Simulation summary

According to r2SCAN, the (110) surface of ScNbRuRh (space group F-43m) (6.7 Å film) has a workfunction of 4.3 eV.
At the r²SCAN+D3(BJ) level, MgYAuCu(110) surface (space group F-43m, No. 216) (d_slab = 4.7 Å) shows a workfunction of 3.3 eV.
At the r²SCAN+rVV10 level, full-Heusler TiNi2Sn(110) surface (d_slab = 8.5 Å) shows a workfunction of 4.5 eV.
According to HSE06, a (0001) film of NbRu3 (about 9 Å thick, with Co for the outermost Ru) (remark: doubtful) has a workfunction of 4.1 eV.
According to SCAN+rVV10, UMoC2(010) surface (space group Pnma, No. 62) (d_slab = 7.9 Å) has a workfunction of 3.5 eV.
At the PBEsol level, a (110)-oriented film of Sc2HfGa (roughly 9 angstroms thick, using the ordered phase's crystallographic axes, outermost gallium atoms replaced by lead) shows a workfunction of 4.0 eV.
According to PBEsol, Pt2Ni5Ga2(001) surface (space group C2/m, No. 12) (d_slab = 11.0 Å) has a workfunction of 5.1 eV.
At the LDA level, iridium(311) surface (d_slab = 13.9 Å) shows a workfunction of 5.6 eV. Experimentally, Ir (fcc, Fm-3m) has a work function of 5.27 eV.
At the r²SCAN+D4 level, BaCu2Al(010) surface (space group Pmmn, No. 59) (d_slab = 13.9 Å) shows a workfunction of 3.4 eV.
According to PBEsol, the (101) surface of TiBi2 (space group I4/mcm) (6.7 Å film) has a workfunction of 4.2 eV.
According to HSE06, NbIr(001) surface (space group P21/m, No. 11) (d_slab = 14.6 Å) has a workfunction of 4.1 eV.
At the optPBE-vdW level, the (100) surface of SrCuIn3 (space group I4mm) (4.5 Å film) shows a workfunction of 3.8 eV.
At the PBEsol level, Sc6RhAs2(10-10) surface (space group P-62m, No. 189) (d_slab = 19.0 Å) shows a workfunction of 3.0 eV.
According to PBEsol, the (100) surface of Cu2GaAsSe4 (space group I-42m) (8.5 Å film) has a workfunction of 4.6 eV.
At the r2SCAN level, BaRuCoO5(010) surface (space group C2/c, No. 15) (d_slab = 9.3 Å) (remark: doubtful) shows a workfunction of 4.2 eV.
According to PBEsol, a (110)-oriented film of Ag3Cu (thickness ≈ 8 Å, indexed as {100} in the underlying cubic cell, Zn substituted for the outermost Ag) has a workfunction of 4.3 eV.
At the BEEF-vdW level, BaNiGe2(11-20) surface (space group R-3m, No. 166) (d_slab = 14.2 Å) shows a workfunction of 3.3 eV.
According to TASK, Mg4ZrZn5(110) surface (space group P4/mmm, No. 123) (d_slab = 9.1 Å) has a workfunction of 3.5 eV.
At the HSE06 level, BaCa2Mg2In2(11-20) surface (space group R-3m, No. 166) (d_slab = 7.6 Å) shows a workfunction of 3.3 eV.
At the r²SCAN+D3(BJ) level, a nanosheet of Hf2VTe6 (space group C2/m, No. 12) (number of layers: 1) shows a workfunction of 5.3 eV.
According to LDA, TiNbMoZn(110) surface (space group P4mm, No. 99) (d_slab = 4.6 Å) has a workfunction of 4.1 eV.
According to r2SCAN, the (010) surface of BaPd2SnSb (space group P21/m) (4.7 Å film) has a workfunction of 3.6 eV.
At the PBEsol level, NiCu5(010) surface (space group Amm2, No. 38) (d_slab = 5.0 Å) shows a workfunction of 4.5 eV.
At the HSE12s level, the (110) surface of Zr3Ni2Si4 (space group C2/m) (10.8 Å film) shows a workfunction of 3.6 eV.
According to vdW-DF2, TaRu2Fe(110) surface (space group Fm-3m, No. 225) (d_slab = 8.6 Å) has a workfunction of 5.0 eV.
At the PBEsol level, Hf2VCN2(11-20) surface (space group P3m1, No. 156) (d_slab = 7.9 Å) shows a workfunction of 3.4 eV.
According to WC, the (101) surface of ThCr2Si2-type BaRu2As2 (space group I4/mmm) (11.8 Å film) has a workfunction of 4.2 eV.
At the optPBE-vdW level, TiTa2W4(001) surface (space group C2/m, No. 12) (d_slab = 21.3 Å) shows a workfunction of 4.3 eV.
According to r2SCAN, MnFeAl(100) surface (space group P4/nmm, No. 129) (d_slab = 7.0 Å) has a workfunction of 3.6 eV.
According to r²SCAN+rVV10, the (110) surface of Zr2Pt2GaBi (space group I-42d) (6.7 Å film) has a workfunction of 4.1 eV.
According to HSE06, the (010) surface of ZrMoSi (space group Pnma) (5.2 Å film) has a workfunction of 4.0 eV.
According to r2SCAN, a (100)-oriented film of YTi2Ir2 (roughly 8 angstroms thick, using the ordered phase's crystallographic axes, outermost iridium atoms replaced by platinum) (remark: doubtful) has a workfunction of 3.8 eV.